Computed values

| formula | case | functional | remark | result |
|---|---|---|---|---|
| a-GaZnO (Ga:Zn = 1:5) | O atom (bonded to 4 Zn at 1.96 to 2.05 Å) (the higher in coupling of 2 such), defect-free, quenched sample 6 | r2SCAN with semicore states | such values missed their lab check; a learned potential made the glass | ¹⁷O C_Q -2.00 MHz |
| amorphous oxide with a metal composition of In:Ga:Zn = 3:2:1 | O atom (bonded to 1 In and 2 Ga at 1.86 to 2.21 Å), defect-free, quenched sample 4 | r2SCAN with semicore states | such values missed their lab check; a learned potential made the glass | ¹⁷O C_Q 5.19 MHz |
| amorphous oxide with a metal composition of In:Ga:Zn = 1:3:6 | O atom (bonded to 1 In, 1 Ga and 1 Zn at 1.83 to 2.10 Å), defect-free, quenched sample 7 | LAK on r2SCAN geometries | such values missed their lab check; a learned potential made the glass; the sign means little, as η is near 1 | ¹⁷O C_Q 3.94 MHz |
| amorphous In-Zn oxide (In:Zn = 2:1) | O atom (bonded to 4 In; 3.55 Å from the defect) at interstitial H (charge -1; as H on metal; nearest metals In at 1.9 Å, In at 2.0 Å, Zn at 2.9 Å, In at 3.1 Å and In at 3.1 Å) | LAK on r2SCAN geometries | such values missed their lab check; a learned potential made the glass; usually not the lowest form at this charge; the sign means little, as η is near 1 | ¹⁷O C_Q -0.58 MHz |
| amorphous In-Ga-Zn oxide (In:Ga:Zn = 2:1:3) | O atom (bonded to 3 In and 1 Zn; 3.96 Å from the defect) at interstitial H (charge +1; as a hydroxyl; nearest metals Zn at 2.4 Å, In at 2.5 Å, Zn at 2.7 Å, In at 2.7 Å and Ga at 3.0 Å) | r²SCAN | such values missed their lab check; a learned potential made the glass; includes a lasting rearrangement of the glass; the sign means little, as η is near 1 | ¹⁷O C_Q 2.48 MHz; EFG asymmetry parameter η 0.92 |
| amorphous oxide with a metal composition of In:Ga:Zn = 1:3:2 | O atom (bonded to 1 In, 1 Ga and 1 Zn; to 1 In, 2 Ga and 1 Zn without the defect; 1.59 Å from the defect) at an O vacancy (charge +2; the missing O was bonded to 1 In, 2 Ga and 1 Zn; nearest metals In at 2.1 Å, Zn at 2.3 Å, Ga at 2.4 Å, Ga at 2.4 Å and In at 2.8 Å) | HSE06 on r2SCAN geometries | such values missed their lab check; a learned potential made the glass | ¹⁷O C_Q 4.81 MHz |
| a-InGaO (In:Ga = 1:2) | O atom (bonded to 3 In; to 4 In without the defect; 3.59 Å from the defect) at an O vacancy (charge 0; the missing O was bonded to 1 In and 2 Ga; nearest metals In at 1.7 Å, Ga at 1.8 Å, Ga at 2.8 Å, Ga at 3.1 Å and In at 3.3 Å) | LAK on r2SCAN geometries | such values missed their lab check; a learned potential made the glass; includes a lasting rearrangement of the glass | ¹⁷O C_Q 4.11 MHz |
| a-InZnO (In:Zn = 1:2) | O atom (bonded to 4 In; 3.72 Å from the defect) at interstitial H (charge -1; as H on metal; nearest metals Zn at 1.8 Å, In at 1.9 Å, In at 2.3 Å, Zn at 2.8 Å and Zn at 3.2 Å) | HSE06 on r2SCAN geometries | such values missed their lab check; a learned potential made the glass; usually not the lowest form at this charge; includes a lasting rearrangement of the glass | ¹⁷O C_Q -0.66 MHz |